r2SCAN meta-GGA run on (110)-oriented AuNiSb surface in No. 216, film thickness 10.6 Å (remark: doubtful) finished: average DOS within approximately ±0.2 eV of the Fermi level = 0.607 states/eV per atom
EV93 run on YbNiSb in No. 216, point defect Cu_Ni, site fraction 1/8 (remark: 4f moments left out) finished: average DOS within approximately ±0.4 eV of the Fermi level = 0.877 states/eV per atom, net μ_spin per cell = 0.002 Bohr magnetons, highest spin moment of any atom = 0.000 Bohr magnetons
HISS run on (11-20)-oriented LiBaInCl6 surface in No. 149, film thickness 13.1 Å finished: calculated lowest direct bandgap = 5.104 eV
DFT (PBEsol) run on Co2Ni3Cu2 in I4mm, (100) surface, 4.9 Å film finished: WF = 4.83 eV
PBEsol+D3(BJ) run on Al4NP3 in No. 160, point defect Si_P (site 3 of 3), site fraction 1/12 (remark: doubtful: it includes the strain energy of another functional's geometry) finished: substitutional energy = 2.38 eV
GW (G0W0@PBE) run on cubic SrTiO3 finished: calculated maximum bandgap in the neighbourhood of the Fermi energy = 2.853 eV, calculated E_gap (HOMO-LUMO) = 2.853 eV; vs experiment: band gap 3.2 eV (bulk)
optPBE-vdW run on BaSr2Sc2O6 in I4/mmm, Bi substituting for Sr, 1 in 6 (remark: doubtful) finished: calculated maximum bandgap in the neighbourhood of the Fermi energy = 1.924 eV
r2SCAN-L run on SrGa2Se2Te2 in No. 66, neutral point defect Sr_Te, 28-atom supercell, referenced to the pure elements (remark: doubtful: it includes the strain energy of another functional's geometry) finished: E_form = 0.93 eV
r2SCAN meta-GGA run on TaMoB in Cmcm, (001) surface, 6.3 Å film finished: WF = 3.84 eV
HSE06 hybrid DFT run on Mg3Ir2ZnSi2 in No. 156, point defect Mn_Mg (next to 4 Ir, 4 Mg and 3 Si), site fraction 1/12 (remark: doubtful: it includes the strain energy of another functional's geometry) finished: substitutional energy = 0.26 eV
rVV10 run on ThOPo in No. 129 finished: ΔEf = -2.56 eV/atom
PET-MAD-S 1.6+D3(BJ) (machine-learned potential) run on Mo3S3SeTe2 in No. 8 finished: volume per atom = 20.8 Å³ per atom
DFT (PBEsol) run on Ba2Ir2BGe2 in No. 12, neutral point defect V_B, 28 atoms per supercell finished: average DOS within approximately ±0.4 eV of the Fermi level = 0.386 states/eV per atom
r2SCAN+SOC run on Au2Sb in P63/mmc, (11-20) surface, 8.3 Å film (remark: doubtful) finished: average DOS within approximately ±0.2 eV of the Fermi level = 0.470 states/eV per atom
r2SCAN+rVV10 run on RhPt5Zn6 in No. 10 finished: average DOS within approximately ±0.4 eV of the Fermi level = 0.267 states/eV per atom
HSE06 hybrid DFT run on Mg3Pb5S7Se in No. 8, point defect Cl_S (site 7 of 7), site fraction 1/21 (remark: doubtful) finished: net μ_spin per cell = 0.500 Bohr magnetons, highest spin moment of any atom = 0.017 Bohr magnetons